revPBE run on SnSe2, sheet, +2.4% biaxial strain in its plane finished: lowest ω_opt(Γ) (< 0 if imaginary) = 102.0 cm^-1
SCAN run on K₄HgP₂ (R3̄m) (remark: doubtful) finished: directionally averaged hole effective mass (harmonic mean) = 2.390 m₀